Calculated properties

Q: What does rev-vdW-DF2//PBE0-D3(BJ) give for the gas-phase reaction Ni(CH2CHCH2)Cp → NiCp + CH2CHCH2 (remark: not checked against measurements)?
A: The ΔH$_{rxn}$ at 298 K is 358.0 kJ mol⁻¹.

Task: estimate the HSE06 result for interstitial H near the Si(001)/Si$_{3}$N$_{4}$ interface (4.3 Å into the amorphous Si3N4 from interface 2, bonded to 1 N at charge +1, bonded to 1 Si at charge -1) (remark: one site in one model; this method missed its lab check).
Answer: ε(+1/-1) − E$_{VBM}$, Si 1.04 eV, E$_{CBM}$(Si) − ε(+1/-1) 0.08 eV, +1/-1 trap level above the valence band edge of amorphous Si$_{3}$N$_{4}$ 2.57 eV and thermodynamic transition level (+1/-1), energy below the conduction band minimum of amorphous Si$_{3}$N$_{4}$ 1.87 eV

Q: What does r2SCAN+rVV10 give for a surface O atom (bonded to H and Hf, and to Zn of the adsorbate; accepting an H bond from O; level with the adsorbate-free surface's top heavy atom) beside intact adsorbed ZnEt2 on hydroxylated monoclinic HfO2(-111), with 2.3 terminal OH and 2.3 bridging OH per nm² (coverage 0.76 per nm²)?
A: The interatomic distance between bonded O and H atoms is 0.96 Å, the interatomic distance between bonded O and Hf atoms is 2.09 Å, the substrate–adsorbate bond distance d(O–Zn) is 2.14 Å and the d(H···A) of the H-bond accepted from O is 2.18 Å.

Q: What does HSE06 on r2SCAN geometries give for an O atom (bonded to 3 In at 2.04 to 2.06 Å) in amorphous multicomponent oxide with In, Ga and Zn cations in a mole ratio of 2:1:1 (defect-free, quenched sample 4) (remark: such values missed their lab check; a learned potential made the glass)?
A: The ¹⁷O quadrupole coupling constant (C_Q) is 5.15 MHz.

Q: What does LAK with a full core hole on r2SCAN geometries give for an O atom (neighbours Zn at 1.92 Å (which has 5 O), In at 2.00 Å (5 O), In at 2.06 Å (6 O)) in amorphous In-Ga-Zn oxide (In:Ga:Zn = 4:1:1) (defect-free, quenched sample 2, 1 eV broadening, energy scale calibrated to ZnO's measured peak) (remark: not checked against measurements; a learned potential made the glass)?
A: The maximum cross-section σ$_{max}$ of the 1st of 2 O K-edge absorption peaks is 0.83 Mb and the O K-edge XANES peak height (absolute cross section, 2nd of 2 peaks) is 0.54 Mb.

Task: estimate the r²SCAN result for an In atom (bonded to 4 O and 1 H; to 5 O without the defect; 2.13 Å from the defect) at an O vacancy holding two H (charge +2; as one H on metal and a hydroxyl; the missing O was bonded to 2 In and 2 Zn; nearest metals In at 1.9 Å, In at 2.1 Å, Zn at 2.4 Å, Zn at 3.1 Å and Ga at 3.6 Å) in amorphous InGaZnO$_{4}$ with a low mass density of 5.53 g cm⁻³ (remark: not checked against measurements; a learned potential made the glass; without the cell's charged background, about 0.2 eV higher per unit of positive charge; with the core hole its sign may differ).
Answer: initial-state indium 1s core-electron binding energy minus its mean value in the film without defects 1.03 eV and initial-state indium 1s core-electron binding energy minus that of the same atom without the defect 0.68 eV

Task: estimate the r2SCAN+rVV10 result for an unsupported MgO(110) film (NaCl structure, Fm-3m, 16 cation layers) (bare) (remark: the same calculation in HSE06 missed its lab check; the k-mesh can miss a band edge).
Answer: ionization energy from the bulk VBM averaged over both surfaces 5.83 eV

Task: estimate the binary-encounter-Bethe (BEB) theory on Hartree-Fock orbitals with an ωB97M-V threshold result for gaseous TaCl2(OMe) (name: dichloro(methoxo)tantalum) (remark: not checked against measurements; Hartree-Fock's electronic state may differ from DFT's; spin-contaminated).
Answer: electron-impact ionization rate constant (Maxwellian EEDF, T$_{e}$ = 2 eV) 9.4e-16 m³/s, electron-impact ionization rate constant (Maxwellian EEDF, T$_{e}$ = 3 eV) 5e-15 m³/s, electron-impact ionization rate constant (Maxwellian EEDF, T$_{e}$ = 5 eV) 2.5e-14 m³/s and electron-impact ionization rate constant (Maxwellian EEDF, T$_{e}$ = 10 eV) 1.1e-13 m³/s

Q: What does ωB97M-V//ωB97X-D3(BJ) give for the reaction SiBr$_{4}$⁺(g) → SiBr$_{3}$⁺(g) + Br(g) (remark: not checked against measurements)?
A: The 0 K dissociation energy is 0.98 eV.

Q: What does r²SCAN give for an O atom (bonded to 1 Ga and 3 Zn; 3.47 Å from the defect) at interstitial H (charge +1; as a hydroxyl; nearest metals Ga at 2.4 Å, Zn at 2.5 Å, Zn at 2.8 Å, Zn at 2.9 Å and Zn at 2.9 Å) in amorphous multicomponent oxide with In, Ga and Zn cations in a mole ratio of 1:3:2 (remark: such values missed their lab check; a learned potential made the glass)?
A: The ¹⁷O quadrupole coupling constant (C_Q) is -2.60 MHz and the quadrupolar asymmetry is 0.84.

Task: estimate the HSE06 on r2SCAN+rVV10 geometries result for wurtzite-type GaN with Sc substituting 16.7% of the cations in c-axis-oriented columns (stress-free, Ga40Sc8N48 cell, uniform polarization reversal through the layered hexagonal structure).
Answer: computed bandgap energy (at the transition state) 2.78 eV

Q: What does r2SCAN on HSE06 geometries give for the ($\mathrm{H_{i}}$–$\mathrm{F_{O}}$) defect complex in alpha-quartz SiO$_{2}$ in P3$_{2}$21 (charge +1, spin 1/2, about C1 symmetry, nucleus: F with 2 Si at 1.73 to 1.79 Å, part of the defect, 3.77 Å from the atom with the most spin) (remark: this charge is never the stable one; in a test radical the isotropic part was over 25% off the all-electron value)?
A: The a$_{iso}$(¹⁹F) is 4.45 MHz and the anisotropic ¹⁹F hyperfine constant b (A∥ = a + 2b) is 1.34 MHz.

Q: What does r²SCAN give for a Ga atom (neighbours O at 1.80, 1.81 and 1.83 Å; nearest metal In at 2.79 Å; 1.89 Å from the defect) with the most spin in its sphere at an O vacancy (charge +1; the missing O was bonded to 1 In, 1 Ga and 1 Zn; nearest metals Ga at 1.9 Å, In at 2.1 Å, Zn at 2.1 Å, Zn at 3.4 Å and Ga at 3.5 Å) in amorphous multicomponent oxide with In, Ga and Zn cations in a mole ratio of 1:2:1 (remark: a learned potential made the glass; this form is never the stable one in HSE06)?
A: The local s spin magnetization inside the PAW sphere is 0.045 electrons, the atomic p spin population (PAW sphere) is 0.066 electrons and the net spin of d character in the atom's projector augmented-wave sphere is 0.013 electrons.

Q: What does HSE06-D3(BJ)//r2SCAN+rVV10 give for the etch step F2(g) → F (on the site's neighbour Ge) + F (on the site's neighbour Ge), with the surface's Ge-Ge parted (the first reaction of F2 near the Si-Ge back bond of (*Ge)(*GeH)(*Si)SiH) on Si$_{0.5}$Ge$_{0.5}$(100)-(2×1):H (one H per dimer atom) (at a site with one Si that starts bonded to H at 1.49, Si at 2.36, Ge at 2.40 and Ge at 2.45 Å, 1.22 nm² cell) (remark: not checked against measurements; its electronic state is in doubt; one random arrangement of the alloy)?
A: The reaction energy from separated reactants to product is -3.75 eV.

Task: estimate the ωB97M-V/SMD//B3LYP-D4 with no outer waters result for the aqueous conversion of [Zr(C2H3O2)2(OH)2(H2O)] (distorted pentagonal bipyramidal, singlet, ligand bound by 4 carboxyl O) to [Zr(C2H3O2)2(OH)2(H2O)3] (pentagonal bipyramidal, singlet, ligand bound by 2 carboxyl O) (balanced by liquid water; ligand, in any protonation state: acetate) (remark: not checked against measurements).
Answer: ΔG°(25 °C) 27.7 kJ mol⁻¹

Q: What does optB88-vdW//rev-vdW-DF2 give for SiHF* dissociation to SiF* and H* on Mo/Si-terminated t-MoSi$_{2}$(110) (remark: not checked against measurements)?
A: The reaction energy for separately adsorbed reactants and products is 0.11 eV.

Q: What does RPBE//r2SCAN+rVV10 give for the reaction In(acac)2* + F* + Sn(acac)2(g) → In(acac)3* + SnF(acac)(g) at a top In atom (originally bonded to 3 O and 3 F) on fluorine-terminated bixbyite-type In$_{2}$O$_{3}$(111) with a F surface density of 3.4 nm⁻² (1.78 nm² cell) (remark: not checked against measurements; a state may be metastable)?
A: The reaction energy ΔE for taking up the ligand is 1.45 eV.

Q: What does RPBE//rev-vdW-DF2 give for CHCCHCC adsorbed on the Al/Ir termination of IrAl(110) (remark: the same calculation in rev-vdW-DF2 missed its lab check)?
A: The E$_{form}$ using CH$_{4}$ gas and H$_{2}$ gas as references is 8.54 eV.

Task: estimate the r2SCAN-D4//PBE0-D3(BJ) result for the gas-phase reaction Ir(allyl)(cod) + H2 → IrH(cod) + propene (cod: 1,5-cyclooctadiene) (remark: not checked against measurements).
Answer: heat of reaction at 298 K (ΔH, negative if exothermic) 124.2 kJ mol⁻¹

Task: estimate the transition-state theory on HSE06-D3(BJ)//r2SCAN+rVV10 result for the reaction PH3(g) → PH2* + H* (dissociative adsorption; PH2 goes to the Ge atom and H to the P atom) at the two atoms of one dimer (bare Ge and bare P) on clean Ge(001)-2×1 (2.56 nm² cell) (remark: r2SCAN+rVV10 missed its lab check on barriers; its electronic state is in doubt).
Answer: log10 of the gas-surface reaction rate in s⁻¹ per free site at a reactant gas pressure of 1 Torr and 300 °C 2.9, log10 of the gas-surface reaction rate in s⁻¹ per free site at a reactant gas pressure of 1 Torr and 400 °C 2.8 and log10 of the gas-surface reaction rate in s⁻¹ per free site at a reactant gas pressure of 1 Torr and 500 °C 2.8

Task: estimate the r²SCAN result for Ge-doped m-Hf$_{0.5}$Zr$_{0.5}$O$_{2}$ (space group P21/c), 3.12 cat.% Ge, with uncompensated O vacancies at 1.56% of O sites (stress-free, one quasi-random Zr16Hf15GeO63 cell) (remark: not checked against measurements).
Answer: smallest pseudocubic lattice constant 5.130 Å, intermediate edge length of the pseudocubic cell 5.212 Å and longest pseudocubic lattice parameter 5.318 Å

Q: What does optB88-vdW//rev-vdW-DF2 give for the reaction 21/13 Al3Ta(s) + Al(C2H5)3(g) → 19/13 Al4C3(s) + 21/13 TaC(s) + 15/2 H2(g) (remark: this method missed its lab check, putting depositions too far uphill)?
A: The ΔE$_{el}$ for the reaction is -1.00 eV, the reaction free energy ΔG(T = 200 °C, p$_{i}$ = 1 bar for each gas) is -5.69 eV, the reaction free energy ΔG(T = 300 °C, p$_{i}$ = 1 bar for each gas) is -6.34 eV and the reaction free energy ΔG(T = 400 °C, p$_{i}$ = 1 bar for each gas) is -7.01 eV.

Task: estimate the r2SCAN+rVV10 with PBEsol's Born charges and ε∞ result for a perovskite SrTiO$_{3}$/LaScO$_{3}$ (111) superlattice (1 and 1 cation planes in turn, stress-free, space group Pc, pseudocubic axes a ≤ b ≤ c, single domain at 0 K and fixed strain) (remark: this method missed its lab check; the cell is polar, so this may be a frozen ferroelectric's response; omits the quantum motion that keeps real SrTiO3 non-polar).
Answer: smallest principal value of the zero-frequency dielectric tensor 37.9, intermediate principal component of the diagonalized static dielectric tensor 41.9 and largest eigenvalue of the static dielectric tensor 43.6

Task: estimate the r2SCAN on r2SCAN+rVV10 geometries result for a C atom (in C8H13Pt; bonded to 3 C and Pt) of the adsorbed product of the step Pt(MeCp)Me3 → Pt(MeCp)Me2* + Me* on (0001) face of ruthenium with 25% of its hcp hollows filled by oxygen in a 2×2 superstructure (coverage 0.99 per nm²) (remark: the product may have lower forms).
Answer: ground-state partial charge on C from Bader analysis -0.08 e, net Bader charge of the core-ionized carbon atom, core-hole charge included -1.21 e and adsorbate's uptake of Bader electrons in response to core ionisation (overstates the charge transfer) 0.75

Task: estimate the ωB97M-V//ωB97X-D3(BJ) result for the gas-phase reaction Hf(CH3CH(CH3)O)4 + SiH3OH → Hf(CH3CH(CH3)O)3(OSiH3) + CH3CH(CH3)OH (second reactant: a molecular model of a lone silanol, in its smallest model; surface modeled: silica) (remark: not checked against measurements).
Answer: heat of reaction ΔH at 298 K -23.9 kJ mol⁻¹, reaction Gibbs energy Δ$_{r}$G at 100 °C and 1 bar -29.0 kJ mol⁻¹, reaction Gibbs energy Δ$_{r}$G at 200 °C and 1 bar -30.5 kJ mol⁻¹, reaction Gibbs energy Δ$_{r}$G at 300 °C and 1 bar -31.9 kJ mol⁻¹ and reaction Gibbs energy Δ$_{r}$G at 400 °C and 1 bar -33.3 kJ mol⁻¹

Q: What does rev-vdW-DF2 give for CdMe2 adsorbed on bare Cu(111) (coverage 1.14 per nm², reacted: split into CdCH3 (on Cu) and CH3 (on Cu), 1 Cd-C bond opened) (remark: the same calculation in r2SCAN+rVV10 missed its lab check; other products may be lower)?
A: The reactive chemisorption energy, gas-phase reference (negative = exothermic) is -1.21 eV.

Task: estimate the ωB97M(2)//PBE0-D3(BJ) result for the gas-phase reaction Mo(OEt)6 → MoH(OEt)5 + MeCHO (remark: not checked against measurements).
Answer: one-step enthalpy of the transition state relative to the reactants at 298 K 186.4 kJ mol⁻¹

Q: What does r²SCAN give for a free-standing 0.61 nm thick (111) film of CoSi2 in Fm-3m (6 atomic layers, both faces Si-terminated and cut 0.77 Å above the next Co layer, with 8.2 O atoms/nm² adsorbed in an ordered layer on the top face)?
A: The separation of atomic planes 1 and 2 from the top after relaxation is 0.774 Å, the separation of atomic planes 2 and 3 from the top after relaxation is 0.867 Å and the separation of atomic planes 3 and 4 from the top after relaxation is 1.426 Å.

Task: estimate the r2SCAN+rVV10 result for polar o-phase (Pca21) Hf$_{0.5}$Zr$_{0.5}$O$_{2}$ containing uncompensated O vacancies at a site concentration of 3.12% ((111) film at +2% biaxial strain, one quasi-random Hf16Zr16O62 cell).
Answer: mass density ρ 8.063 g/cm3 and effective polar phonon wavenumber 293 cm^-1

Q: What does r2SCAN-D4//ωB97X-D3(BJ) give for the gas-phase proton-transfer reaction SiH$_{2}$I$_{2}$ + HCOOH → SiH$_{2}$IOCHO + HI (remark: the same calculation in ωB97M-V missed its lab check on activation energies)?
A: The ΔH‡(298 K) relative to separated reactants on the singlet surface is 53.5 kJ mol⁻¹.

Q: What does harmonic transition-state theory on optB88-vdW//rev-vdW-DF2 give for *NH$_{2}$N → *NHN + *H on the Hf/N-terminated HfN(100) facet (remark: the same calculation in rev-vdW-DF2 missed its lab check on barriers; the program warned about an electronic state)?
A: The log10 k$_{fwd}$ (s⁻¹) at 200 °C is 7.3, the log10 k$_{fwd}$ (s⁻¹) at 300 °C is 8.3, the log10 k$_{fwd}$ (s⁻¹) at 400 °C is 9.1 and the base-10 logarithm of the per-site reverse rate constant in s⁻¹ at 300 °C and unit coverages is 0.7.

Task: estimate the BEEF-vdW on rev-vdW-DF2 geometries result for an ordered monolayer of the phosphonic acid C8H19O3P (R-PO(OH)2 → RPO3H* + ½ H2, R = octyl) on pristine (0001) facet of Co (3.17 molecules per nm², 1 per cell) (remark: not checked against measurements; uncertain by about 0.2 μB).
Answer: adsorption-induced change in the spin magnetic moment of the ferromagnetic slab 0.1 μB per molecule